Computed values

When an O atom (bonded to 4 In; to 3 In without the defect; 2.42 Å from the defect) at interstitial H (charge -1; as H on metal; nearest metals In at 1.8 Å, In at 2.0 Å, In at 2.4 Å, In at 3.2 Å and In at 3.6 Å) in a-InGaZnO (In:Ga:Zn = 4:1:1) is calculated with r²SCAN (remark: not checked against measurements; a learned potential made the glass; the structure isn't a minimum in HSE06; usually not the lowest form at this charge; includes a lasting rearrangement of the glass; without the cell's charged background, about 0.2 eV higher per unit of positive charge; with the core hole its sign may differ), the initial-state O 1s core-level shift (CLS) from the mean O binding energy in the defect-free film is -0.14 eV and the initial-state O 1s core-level binding energy shift relative to the same atom in the defect-free structure is -0.22 eV.